Computed values

- Sc2ZnGeN4 in I-4, #82: B1WC calculated min. direct gap 4.111 eV
- La2TiNbGe2 in P-4m2, #115, +2% biaxial strain parallel to (001): r2SCAN+D3(BJ)+SOC electronic density of states near the Fermi level (within about 0.2 eV) 0.933 states/eV per atom, total energy per atom referenced to zero strain 7.034 meV per atom, average in-plane stress (σxx + σyy)/2 (tensile > 0) 2.155 GPa
- SnCd4Se5 in I-4, #82, +3% biaxial strain parallel to (001): B3LYP calculated band-gap energy 2.22 eV
- Ba2SrSO6 in Fm-3m, #225: PBEsol atomic volume 13.4 Å³/atom
- Ni2AgSb in Fm-3m, #225: MACE-MPA-0 (machine-learned potential) atomic volume 15.1 Å³/atom
- MgZn3S2Se2 in P3m1, #156, constrained to the CdZn3S2Se2 lattice: PET-OMAD-S (machine-learned potential) (remark: without LO-TO splitting) highest Γ-point phonon frequency 340 cm^-1
- magnesium germanium nitride in R-3m, #166: LDA (remark: doubtful: it includes the strain energy of another functional's geometry) E_f -0.02 eV atom⁻¹
- YRhCuZn in F-43m, #216: OFR2 E_f -0.33 eV atom⁻¹
- TiGaSi in Cmcm, #63, uniaxially strained by +1.6% along [010]: HSE06 (remark: without LO-TO splitting) highest Γ-point phonon frequency 401 cm^-1
- MgSiO3 post-perovskite in Cmcm, +1% uniaxial strain along [010]: SCAN+rVV10 total energy per atom referenced to zero strain 0.934 meV per atom, σ (uniaxial, tension positive) 4.185 GPa
- WPt3 in P4/mmm, #123: r2SCAN E_f -0.24 eV atom⁻¹
- MgCd2SnO4 in R3m, #160: r2SCAN atomic volume 15.7 Å³/atom